{"formula": "amorphous InGaZnO4 of low density (4.75 g/cm³)", "case": "O atom (bonded to 2 In and 2 Zn; 2.97 Å from the defect) at an O vacancy (charge +2; the missing O was bonded to 1 In and 3 Zn; nearest metals In at 2.0 Å, Zn at 2.0 Å, Zn at 2.3 Å, Zn at 3.1 Å and Zn at 3.2 Å)", "xc": "r²SCAN", "remark": "not checked against measurements; a learned potential made the glass; without the cell's charged background, about 0.2 eV higher per unit of positive charge; with the core hole its sign may differ", "O 1s BE shift (initial state only) vs. mean O BE of the defect-free film [eV]": 0.02, "change in the atom's initial-state O 1s binding energy on introducing the defect [eV]": 0.17}
{"formula": "hydroxylated (0001) surface of wurtzite ZnO with 5.6 bridging OH groups per nm²", "case": "Si atom (in C3H9Si; bonded to 3 C, and to O of the surface) of the adsorbed product of the step O-H* + SiMe3(NMe2) → O-SiMe3* + HNMe2, coverage 0.92 × 10¹⁴ cm⁻²", "xc": "PBEsol ΔSCF on r²SCAN+rVV10 geometries", "remark": "not checked against measurements; the slab has an unscreened polarization field; the product may have lower forms", "binding-energy shift ΔE_B of the Si 2p3/2 level from that of Si bound to N and 3 C in gaseous (CH3)3SiN(CH3)2 [eV]": -1.76}
{"formula": "bond scission of adsorbed HCHO that gives CH2* and O* on ruthenium (10-15)", "xc": "harmonic transition-state theory on optB88-vdW//rev-vdW-DF2", "remark": "the same calculation in rev-vdW-DF2 missed its lab check on barriers", "log10(k_f/s⁻¹) at 200 °C": 4.9, "log10(k_f/s⁻¹) at 300 °C": 6.3, "log10(k_f/s⁻¹) at 400 °C": 7.2, "log10 of the backward rate constant in site⁻¹ s⁻¹ at 300 °C and unit coverages": -1.5, "log10 of the reaction probability per gas-surface collision at 300 °C": 0.0}
{"formula": "(0001) face of β-Si3N4 bearing 6.0 NH2 and 6.0 NH per 100 Å²", "case": "reaction N-SiH(NMe2)2* + NH2 → N-Si(NMe2)2* + NH3 (hydrogen abstraction by a radical; following N-H* + SiH(NMe2)3 → N-SiH(NMe2)2* + HNMe2; the grafted Si is bonded to one NH of the surface), 1.50 nm² supercell", "xc": "rev-vdW-DF2//r²SCAN+rVV10", "remark": "not checked against measurements; no other adsorption site was searched", "E(pre-reaction complex) − E(surface) − E(gas-phase reactant) [eV]": -0.34}
{"formula": "reaction Te(CF3)2(g) + e⁻ → Te(CF3)(g) + CF3⁺(g) + 2e⁻", "xc": "B2GP-PLYP-D3(BJ)//ωB97X-D3(BJ)", "remark": "not checked against measurements", "thermochemical threshold at 0 K [eV]": 11.14}
{"formula": "gas-phase dissociative electron attachment e⁻ + TaCl2(NMe2) → TaCl2⁻ + NMe2", "xc": "r²SCAN-D4//ωB97X-D3(BJ)", "remark": "not checked against measurements; a ground state's spin is unsure", "thermochemical threshold at 0 K [eV]": 2.71}
{"formula": "CH3C* on Ni(111)", "xc": "r²SCAN+rVV10//rev-vdW-DF2", "remark": "the same calculation in rev-vdW-DF2 missed its lab check", "ΔE_form (ref. CH4(g) and H2(g)) [eV]": 1.58}
{"formula": "[AlMe2(OiPr)]2 adsorbed on α-cristobalite SiO2(101) with 4.9 single silanols per nm²", "case": "undissociated, 0.61 molecules/nm²", "xc": "ωB97M-V//r²SCAN+rVV10", "remark": "the same calculation in r2SCAN+rVV10 missed its lab check", "ΔE_ads (negative means binding) [eV]": -0.97}
{"formula": "loss of the CH3CH(CH2)CH3 ligand from Al(CH3CH(CH2)CH3)(CH3)* to form Al(CH3)* and CH3CH(CH2)CH3* on the Al-terminated (110) surface of Al3Ti", "xc": "harmonic transition-state theory on optB88-vdW//rev-vdW-DF2", "remark": "the same calculation in rev-vdW-DF2 missed its lab check on barriers; no saddle, as the path falls straight to the products", "log10(k_f/s⁻¹) at 200 °C": 12.3, "log10(k_f/s⁻¹) at 300 °C": 12.3, "log10(k_f/s⁻¹) at 400 °C": 12.4, "log10 of the backward rate constant in site⁻¹ s⁻¹ at 300 °C and unit coverages": 11.6}
{"formula": "gas-phase reaction Mo((CH3)3CN)2Cl2 → Mo((CH3)3CN)(NH)Cl2 + CH3C(CH2)CH3", "xc": "PBE0-D3(BJ)", "remark": "the same calculation in ωB97M-V missed its lab check on main-group barriers", "ΔH‡(298 K), single step [kJ/mol]": 239.2, "S(TS) − S(reactants) at 298 K and 1 bar, single step [J/(mol K)]": 24}
{"formula": "HfSb2", "sg": "P4/nmm, no. 129", "case": "r2SCAN lattice parameters and atomic positions", "xc": "PBEsol + Boltzmann transport with a constant mean free path", "remark": "the same calculation in r2SCAN missed its lab check; may not be converged; so anisotropic that a polycrystal's value can lie far from the mean", "apparent charge-carrier density from the modulus of the mean Hall constant at 295 K [×10²² cm⁻³]": 2.12, "Hall mobility per nanometre of carrier mean free path (T = 295 K) [cm²/Vs]": 1.59}
{"formula": "amorphous silicon oxycarbide with 9% C and no H (modelled as Si42C10O64)", "case": "one NH3 molecule", "xc": "r²SCAN+rVV10", "remark": "not checked against measurements; the glass is a bond-switching model; for the intact gas, which may also react with the glass", "energy of solution at the energetically preferred site (w.r.t. the free gas, negative means bound, median of 5 model cells) [eV]": -1.10, "ZPE-corrected solution energy at the most stable site (relative to the free gas, negative if bound, median of 5 cells) [eV]": -0.94}
{"formula": "cleavage of adsorbed CHCHCCHCHC into adsorbed CCHCHCCHC and one H adatom on the Si-terminated (021) face of TiSi2 in the C49 structure (lattice constants ordered a < c < b)", "xc": "r²SCAN+rVV10//rev-vdW-DF2", "remark": "the same calculation in rev-vdW-DF2 missed its lab check; the surface itself rearranges", "intrinsic activation energy of the surface step, from the adsorbed reactant [eV]": 0.90}
{"formula": "diamond cubic Si", "case": "Ag in an interstitial position, q = +1", "xc": "PBEsol (partly with r²SCAN force constants) + T-matrix", "remark": "not checked against measurements", "phonon frequency at the scattering resonance [THz]": 1.9}
{"formula": "aqueous [Cu(C2H3N3)2(H2O)3]²⁺", "case": "square pyramidal, doublet, ligand bound by 2 ring N, protonated at ring N ×2; ligand, in any protonation state: 1,2,4-triazole", "xc": "B3LYP-D4/C-PCM with 12 explicit outer waters", "average distance between Cu and the coordinating ring N of the ligand [Å]": 1.987, "average Cu–O_w bond distance [Å]": 2.126, "number of solute–H···OH₂ hydrogen bonds to the outer waters": 7, "no. of H-bonds accepted from outer H₂O": 3}
{"formula": "the reaction CH2OH* → HCHO* + H* on Co/Si-terminated CoSi2(110)", "xc": "r²SCAN+rVV10//rev-vdW-DF2", "remark": "the same calculation in rev-vdW-DF2 missed its lab check", "intrinsic activation energy of the surface step, from the adsorbed reactant [eV]": 0.41}
{"formula": "the gas-phase reaction ScCl2(NCO) → ScCl2 + NCO", "xc": "a collision-limit estimate on ωB97M-V//PBE0-D3(BJ)", "remark": "not checked against measurements", "log10 of an upper bound on the high-pressure rate constant in s⁻¹ at 200 °C": -36.0, "log10 of an upper bound on the high-pressure rate constant in s⁻¹ at 300 °C": -26.6, "log10 of an upper bound on the high-pressure rate constant in s⁻¹ at 400 °C": -19.9}
{"formula": "gaseous AlH2Ph", "xc": "PBE0-D3(BJ)", "d_Al-H (central atom-ligand bond) [Å]": 1.587, "d_Al-C (central atom-ligand bond) [Å]": 1.939, "intrinsic atomic orbital charge on the central Al [e]": 0.80, "Bader charge of the central Al atom [e]": 2.25}
{"formula": "NO* → N* + O* on Mo(110)", "xc": "RPBE//rev-vdW-DF2", "remark": "no saddle was found on the path", "E_a along the proposed path (from the adsorbed reactant) [eV]": 0.00}
{"formula": "gaseous Os(OH)4", "case": "name: tetrahydroxoosmium", "xc": "B2GP-PLYP-D3(BJ)//ωB97X-D3(BJ)", "remark": "not checked against measurements", "VDE (anion) [eV]": 2.79}
{"formula": "F_i in a-In-Ga-Zn-O (In:Ga:Zn = 1:1:2)", "case": "fluoride site at q = -1, bond lengths F–Ga 1.95 Å, F–In 2.38 and 2.39 Å, Fermi level at the CBM, relative to ½F2", "xc": "HSE06 (relaxed in HSE06)", "remark": "a learned potential made the glass; not checked against measurements; one site in one model", "formation energy of the defect in the -1 charge state [eV]": -3.16}
{"formula": "the gas-phase dissociative electron attachment e⁻ + AlS → Al⁻ + S", "xc": "ωB97M-V//ωB97X-D3(BJ)", "remark": "not checked against measurements", "thermochemical threshold at 0 K [eV]": 3.84}
{"formula": "RhP3", "sg": "Im-3, no. 204", "case": "r2SCAN lattice parameters and atomic positions", "xc": "r²SCAN + spin-orbit coupling + Boltzmann transport with a constant mean free path", "remark": "not checked against measurements; its Fermi surface is small, so slight doping could change this greatly", "orbital MR (B ⊥ I, Bλ = 100 T nm, three-axis average) [%]": 2.5, "orbital MR (B ⊥ I, Bλ = 1000 T nm, three-axis average) [%]": 140, "longitudinal orbital MR ratio [ρ(B) − ρ(0)]/ρ(0) at Bℓ = 100 T nm, three-axis mean [%]": 0.37, "longitudinal orbital MR ratio [ρ(B) − ρ(0)]/ρ(0) at Bℓ = 1000 T nm, three-axis mean [%]": 4.9}
{"formula": "amorphous InZnO_x (In/Zn = 1/2)", "case": "In atom (neighbours O at 2.07, 2.12, 2.16, 2.27 and 2.30 Å; H at 2.06 Å; nearest metal Zn at 3.00 Å; 2.06 Å from the defect) at interstitial H (charge 0; as H on metal; nearest metals Zn at 1.7 Å, In at 2.1 Å, In at 2.5 Å, Zn at 2.9 Å and Zn at 3.0 Å)", "xc": "LAK on r²SCAN geometries", "remark": "a learned potential made the glass; the structure isn't a minimum in HSE06; the isotropic part lacks core polarization; this form is never the stable one in HSE06", "¹¹⁵In isotropic hyperfine coupling constant [MHz]": -124, "smallest-magnitude eigenvalue of the In-115 hyperfine matrix [MHz]": -106, "intermediate-magnitude principal value of the ¹¹⁵In hyperfine tensor [MHz]": -133, "¹¹⁵In HFCC (largest-magnitude principal component) [MHz]": -134}
{"formula": "antipolar o-ZrO2 (100) film (Pbca, freestanding, 6 cation layers thick)", "case": "indexed in a 10.1 × 5.3 × 5.1 Å basis, double-sided H2O adsorption, 3 per side per 27 Å² cell", "xc": "LDA on r²SCAN+rVV10 geometries", "remark": "the same calculation in r2SCAN+rVV10 missed its lab check", "surface energy (mean of both faces, relative to the crystal and free H2O at 0 K) [J m⁻²]": -1.00, "average adsorption energy E_ads per H2O molecule, referenced to the clean slab (negative if favourable) [eV]": -1.641}
{"formula": "Ti2AlN", "sg": "P63/mmc", "case": "H trapped at a vacancy of Ti, H next to 1 Al and 2 Ti", "xc": "r²SCAN", "QTAIM atomic charge q(H) [e]": -0.81, "Bader atomic volume of hydrogen [Å3]": 7.5}
{"formula": "perovskite SrTiO3 with 4 Sr replaced by Ca in a supercell of 8 formula units", "case": "single SQS, (001) film under +1% biaxial strain, space group Pm, pseudocubic axes a ≤ b", "xc": "PBEsol", "remark": "not checked against measurements; for one orientation of the dopants", "unit-cell dimension a [Å]": 3.902, "lattice parameter b [Å]": 3.902, "unit cell parameter c [Å]": 3.814, "V per formula unit [Å3]": 58.07}
{"formula": "Pd2CaGe2", "sg": "I4/mmm, no. 139", "case": "r2SCAN lattice parameters and atomic positions", "xc": "r²SCAN", "average Fermi velocity [×10⁵ m/s]": 6.80}
{"formula": "bare monoclinic HfO2(001)", "case": "surface Hf atom (bonded to 6 O; 0.9 Å below the adsorbate-free surface's top heavy atom) beside reacted HBr (split into Br (on Hf) and H (on O)), coverage 0.95 per nm²", "xc": "r²SCAN ΔSCF on r²SCAN+rVV10 geometries", "remark": "its lab check passed, but had no case like this; the surface is metastable, as it has a lower form; its calibration, in a metal, may not carry over; other products may be lower; less sure for a transition metal in a compound", "Hf 4f7/2 core-electron binding energy (CEBE) from the adsorbate-free substrate's vacuum level on a scale anchored to one measured line [eV]": 22.15}
{"formula": "gaseous RuOCl3⁺", "case": "triplet, cation of: trichlorooxoruthenium", "xc": "PBE0-D3(BJ)//ωB97X-D3(BJ)", "remark": "the singlet is spin-contaminated, so the true gap is probably about twice this", "relative electronic energy of the singlet (triplet = 0) [eV]": 0.20}
{"formula": "a single Mo adatom on Pd(100)", "xc": "PBEsol", "remark": "the adatom is metastable, as it's lower once it enters or rearranges the surface; functionals disagree on its spin", "minimum adatom–Pd distance in the ground-state adsorption geometry [Å]": 2.34, "perpendicular height over the clean surface's highest atom, in the most favorable site [Å]": 0.90, "Bader charge at the most stable site [e]": 0.90, "unsigned Hirshfeld spin moment of the adatom in its ground-state adsorption site [Bohr magnetons]": 0.00}
{"formula": "ZrSi2", "sg": "Cmcm, no. 63", "case": "P in an interstitial position", "xc": "RPBE + defect scattering theory", "remark": "not checked against measurements; a host atom left its site as it relaxed", "average residual resistivity per at.% over crystal directions, dilute limit [μΩ cm per at.%]": 65.8}